With HSE06//r2SCAN+rVV10, we obtain for the removal of one surface atom as GaCl3(g) on initially bare GaAs(110), after adsorbing 2.2 HCl per nm² (1.35 nm² cell) (remark: not checked against measurements; an upper bound) a removal energy at the easiest site found, with any ligands taken from the surface of 2.70 eV.
With r2SCAN+rVV10, we obtain for the removal of one surface atom as MgF2(g) on MgO(111) pre-hydroxylated to 13.1 bridging OH/nm², with 13.1 OH/nm² subsequently displaced by F (0.92 nm^2 surface supercell) (remark: not checked against measurements; an upper bound) a removal energy at the easiest site found, with any ligands taken from the surface of 7.11 eV.
With rev-vdW-DF2//r2SCAN+rVV10, we obtain for the removal of one surface atom as SiO(g) on pristine p(2×2)-reconstructed Si₀.₅Ge₀.₅(100) slab with tilted dimers after O adsorption at 19.6 per nm² (1.23 nm^2 surface supercell) (remark: not checked against measurements; a rebuilt layer, which a real surface needn't reach; an upper bound; one random arrangement of the alloy) a removal energy at the easiest site found, with any ligands taken from the surface of 4.62 eV.
Calculations on the removal of one surface atom as WF4(g) on bare W(100) following fluorine adsorption, 30.0 × 10¹⁴ cm⁻² F added (0.80 nm^2 surface supercell) with rev-vdW-DF2//r2SCAN+rVV10 (remark: not checked against measurements; a rebuilt layer, which a real surface needn't reach; an upper bound; r2SCAN+rVV10's magnetism here may be an artefact) yield a removal energy at the easiest site found, with any ligands taken from the surface of 3.64 eV.
Calculations on the removal of one surface atom as NbI5(g) on bare Nb(110) following iodine adsorption, 9.8 × 10¹⁴ cm⁻² I added (0.92 nm^2 surface supercell) with RPBE//r2SCAN+rVV10 (remark: not checked against measurements; a rebuilt layer, which a real surface needn't reach; an upper bound) yield a removal energy at the easiest site found, with any ligands taken from the surface of 0.92 eV.
Calculations on the removal of one surface atom as H2O(g) on rearranged fluorinated m-HfO₂(1̄11) with surface F, after HF adsorption to a coverage of 4.6 nm⁻² (1.31 nm^2 surface supercell) with rev-vdW-DF2//r2SCAN+rVV10 (remark: not checked against measurements; a rebuilt layer, which a real surface needn't reach; an upper bound) yield a removal energy at the easiest site found, with any ligands taken from the surface of 1.10 eV.
Calculations on the removal of one surface atom as GeH2(g) on Ge(100)-(2×1), with one H on each dimer atom, after adsorbing 0.8 HCl per nm² (1.28 nm² cell) with RPBE//r2SCAN+rVV10 (remark: not checked against measurements; a rebuilt layer, which a real surface needn't reach; an upper bound) yield a removal energy at the easiest site found, with any ligands taken from the surface of 2.63 eV.
Calculations on the removal of one surface atom as H2O(g) on rutile-type SnO₂(110) with an adsorbed coverage of 3.1 H per nm² on the initially bare surface (1.29 nm^2 surface supercell) with rev-vdW-DF2//r2SCAN+rVV10 (remark: not checked against measurements; a rebuilt layer, which a real surface needn't reach; an upper bound; electrons probably enter the slab's conduction band, so it's sensitive to the cell and method; sensitive to the slab's thickness) yield a removal energy at the easiest site found, with any ligands taken from the surface of 2.19 eV.
Calculations on the removal of one surface atom as H2O(g) on initially bare Cu2O(111), after adsorbing 9.7 HBr per nm² (1.24 nm² cell) with RPBE//r2SCAN+rVV10 (remark: not checked against measurements; a rebuilt layer, which a real surface needn't reach; an upper bound) yield a removal energy at the easiest site found, with any ligands taken from the surface of 0.43 eV.
Calculations on the removal of one surface atom as WO2F2(g) on initially unmodified, bare monoclinic WO₃(001) in which 3.7 O per square nanometre have each given way to 2 F (1.08 nm^2 surface supercell) with rev-vdW-DF2//r2SCAN+rVV10 (remark: not checked against measurements; a rebuilt layer, which a real surface needn't reach; an upper bound) yield a removal energy at the easiest site found, with any ligands taken from the surface of 3.51 eV.
Calculations on the removal of one surface atom as Ti(g) on rearranged form of bare C54-TiSi₂(001), after adsorbing 7.7 N per nm² (1.57 nm^2 surface supercell) with RPBE//r2SCAN+rVV10 (remark: not checked against measurements; a rebuilt layer, which a real surface needn't reach; an upper bound) yield a removal energy at the easiest site found, with any ligands taken from the surface of 6.25 eV.
With rev-vdW-DF2//r2SCAN+rVV10, we obtain for the removal of one surface atom as CuF(g) on bare Cu(100) following fluorine adsorption, 23.7 × 10¹⁴ cm⁻² F added (1.01 nm^2 surface supercell) (remark: not checked against measurements; a rebuilt layer, which a real surface needn't reach; an upper bound) a removal energy at the easiest site found, with any ligands taken from the surface of 2.77 eV.